Formula  System  Method  Remark  Result
amorphous In-Ga-Zn-O (In:Ga:Zn = 2:3:1)  Ga atom (bonded to 4 O at 1.80 to 1.85 Å), defect-free, quenched sample 4  LAK on r²SCAN geometries  such values missed their lab check; a learned potential made the glass  ⁷¹Ga quadrupolar coupling constant C_Q -9.9 MHz
amorphous gallium zinc oxide with an atomic Ga:Zn ratio of 5:1  Ga atom (bonded to 5 O; 3.85 Å from the defect) at interstitial H (charge +1; as a hydroxyl; nearest metals Ga at 2.3 Å, Ga at 2.4 Å, Ga at 2.7 Å, Ga at 2.9 Å and Ga at 3.1 Å)  LAK on r²SCAN geometries  such values missed their lab check; a learned potential made the glass  ⁷¹Ga quadrupolar coupling constant C_Q 20.6 MHz
amorphous indium gallium oxide with an atomic In:Ga ratio of 1:2  Ga atom (bonded to 5 O at 1.86 to 2.06 Å) (the higher in coupling of 2 such), defect-free, quenched sample 8  r²SCAN with semicore states  such values missed their lab check; a learned potential made the glass  ⁷¹Ga quadrupolar coupling constant C_Q -10.5 MHz
amorphous indium gallium oxide with an atomic In:Ga ratio of 1:5  Ga atom (bonded to 4 O; 3.91 Å from the defect) at an O vacancy (charge +2; the missing O was bonded to 1 In and 2 Ga; nearest metals Ga at 2.5 Å, In at 2.7 Å, In at 3.4 Å, Ga at 3.6 Å and Ga at 3.7 Å)  HSE06 on r²SCAN geometries  such values missed their lab check; a learned potential made the glass; includes a lasting rearrangement of the glass  ⁷¹Ga quadrupolar coupling constant C_Q 23.4 MHz
amorphous In-Ga-Zn-O (In:Ga:Zn = 3:2:1)  Ga atom (with a share of the trapped electrons; neighbours O at 1.88, 1.89 and 1.98 Å; nearest metal Ga at 2.54 Å; 4.27 Å from the defect) at an O vacancy holding one H (charge -1; as H on metal; the missing O was bonded to 2 In and 2 Ga; nearest metals Ga at 1.7 Å, Ga at 1.9 Å, In at 2.9 Å, In at 3.4 Å and In at 3.4 Å)  LAK on r²SCAN geometries  such values missed their lab check; a learned potential made the glass; it may ionize in a larger cell; metals trap two of the electrons, and in HSE06 such forms are almost never as stable as charge +1; includes a lasting rearrangement of the glass; the sign means little, as η is near 1  ⁷¹Ga quadrupolar coupling constant C_Q 24.2 MHz; EFG asymmetry parameter η 0.82
amorphous gallium zinc oxide with an atomic Ga:Zn ratio of 1:1  Ga atom (bonded to 5 O; 3.78 Å from the defect) at an O vacancy holding one H (charge +1; as H on metal; the missing O was bonded to 2 Ga and 1 Zn; nearest metals Ga at 1.8 Å, Ga at 2.7 Å, Zn at 3.0 Å, Zn at 3.5 Å and Ga at 3.6 Å)  LAK on r²SCAN geometries  such values missed their lab check; a learned potential made the glass  ⁷¹Ga quadrupolar coupling constant C_Q -20.1 MHz
amorphous indium gallium oxide with an atomic In:Ga ratio of 2:1  Ga atom (bonded to 4 O at 1.82 to 1.91 Å), defect-free, quenched sample 8  LAK on r²SCAN geometries  such values missed their lab check; a learned potential made the glass  ⁷¹Ga quadrupolar coupling constant C_Q 17.4 MHz
amorphous In-Ga-Zn-O (In:Ga:Zn = 1:4:1)  Ga atom (bonded to 4 O; 3.29 Å from the defect) at interstitial H (charge +1; as a hydroxyl; nearest metals Ga at 2.3 Å, Ga at 2.6 Å, In at 2.7 Å, Zn at 3.0 Å and Ga at 3.2 Å)  r2SCAN  such values missed their lab check; a learned potential made the glass  ⁷¹Ga quadrupolar coupling constant C_Q -12.2 MHz; EFG asymmetry parameter η 0.14